{"formula": "interstitial H near the interface of amorphous Hf0.5Zr0.5O2 on amorphous SiO2", "case": "0.1 Å into the amorphous Hf0.5Zr0.5O2 from interface 1, bonded to 1 O at charge +1, bonded to 1 Hf at charge -1", "xc": "HISS", "remark": "one site in one model; includes a wider rearrangement of the stack; not converged with the cell's size; its depth differs with its charge; the same calculation in HSE06 missed its lab check", "+1/-1 trap level above the valence band edge of amorphous Hf0.5Zr0.5O2 [eV]": 4.20}